Crystal, Symmetry, System, Functional, Result
Mg2IrAg, P4/mmm, 193Ir Mössbauer spectrum, r2SCAN, Ir Mössbauer ΔEQ 2.43 mm/s; Vzz(Ir) 15.8 ×10²¹ V/m²; asymmetry parameter of the electric field gradient at Ir 0.00
Zr-Au-Zn compound ZrAuZn4, P6/mmm, 197Au nuclear gamma resonance (NGR) spectrum, r2SCAN, Au Mössbauer ΔEQ -2.25 mm/s; Vzz(Au) -21.2 ×10²¹ V/m²; asymmetry parameter of the electric field gradient at Au 0.00
Ca-Pt-Au compound Ca4PtAu, P4/mmm, 197Au nuclear gamma resonance (NGR) spectrum, r2SCAN, Au Mössbauer ΔEQ -0.33 mm/s; Vzz(Au) -3.11 ×10²¹ V/m²; asymmetry parameter of the electric field gradient at Au 0.00
barium rhodium iridium oxide (Ba2Rh3IrO12), R3m, 193Ir nuclear gamma resonance (NGR) spectrum, r2SCAN, Ir Mössbauer ΔEQ -5.16 mm/s; Vzz(Ir) -33.4 ×10²¹ V/m²; asymmetry parameter of the electric field gradient at Ir 0.01
Y-Pt-Au compound Y3Pt2Au, Cmmm, 197Au nuclear gamma resonance (NGR) spectrum, r2SCAN, Au Mössbauer ΔEQ -0.41 mm/s; Vzz(Au) -3.50 ×10²¹ V/m²; asymmetry parameter of the electric field gradient at Au 0.77
Ti-Ir-Zn compound TiIrZn3, P21/m, 193Ir nuclear gamma resonance (NGR) spectrum, r2SCAN, Ir Mössbauer ΔEQ 2.38 mm/s; Vzz(Ir) 15.3 ×10²¹ V/m²; asymmetry parameter of the electric field gradient at Ir 0.24
yttrium iridium phosphide (YIrP), I41md, 193Ir nuclear gamma resonance (NGR) spectrum, r2SCAN, Ir Mössbauer ΔEQ 5.45 mm/s; Vzz(Ir) 34.5 ×10²¹ V/m²; asymmetry parameter of the electric field gradient at Ir 0.38
lanthanum iridium oxide (La3Ir2O), C2/c, 193Ir nuclear gamma resonance (NGR) spectrum, r2SCAN, Ir Mössbauer ΔEQ -5.17 mm/s; Vzz(Ir) -33.2 ×10²¹ V/m²; asymmetry parameter of the electric field gradient at Ir 0.26